TiSn2O4 (No. 135) / r2SCAN (remark: doubtful: it includes the strain energy of another functional's geometry) / formation energy per atom -2.2 eV per atom
AlGaGe2S6 (P312) / PBEsol+D3(BJ) (remark: doubtful: it includes the strain energy of another functional's geometry) / formation energy per atom -0.7 eV per atom
Ti2Cs2Te3Se (No. 1) / PBEsol / formation energy per atom -0.9 eV per atom
SnCu2Au2 (No. 127) / LDA (remark: doubtful: it includes the strain energy of another functional's geometry) / formation energy per atom 0.0 eV per atom
MgCaBa3 (No. 63) / PBEsol / formation energy per atom 0.0 eV per atom
Sc3AgRh2Ge3 (Amm2) / r2SCAN+SOC / formation energy per atom -0.9 eV per atom
TiHf3S3Se5 (No. 6) / HSE06+D3(BJ) (remark: doubtful: it includes the strain energy of another functional's geometry) / formation energy per atom -1.6 eV per atom
W2S5O (No. 139) / SOGGA / formation energy per atom -0.3 eV per atom
SnZrHf2S8 (No. 12) / optB86b-vdW (remark: doubtful: it includes the strain energy of another functional's geometry) / formation energy per atom -1.4 eV per atom
MnW2Ti (No. 129) / MACE-MPA-0 (machine-learned potential) / formation energy per atom -0.1 eV per atom
AgRbO2 (No. 63) / PBEsol / formation energy per atom -0.8 eV per atom
MgI2 (No. 156), atomically thin sheet, 1 ML / r2SCAN+D3(BJ)+SOC / formation energy per atom -1.4 eV per atom
ScCl2Br (C2/m) / r2SCAN+D3(BJ) / formation energy per atom -2.4 eV per atom
WNi2Co (Ama2) / r2SCAN (remark: doubtful: the cells may be in different spin or electronic states, so their differences needn't come from the stated change) / formation energy per atom 0.0 eV per atom
Zr4MoHfN6 (No. 6) / WC (remark: doubtful: it includes the strain energy of another functional's geometry) / formation energy per atom -1.9 eV per atom
GeTiTe3 (No. 148) / LDA / formation energy per atom -0.4 eV per atom